Calculated properties

Ag2CdI4 (I-42m), +2.4% biaxial strain in the (100) plane by vdW-DF-cx => theoretical E_g^dir 1.628 eV
orthorhombic tellurium dioxide (Fdd2), +3% equibiaxial strain in (001) by PET-MAD-S 1.6 (machine-learned potential) => ΔE vs. the undeformed cell 9.871 meV per atom, average in-plane stress (σ_xx + σ_yy)/2 (tensile > 0) 3.232 GPa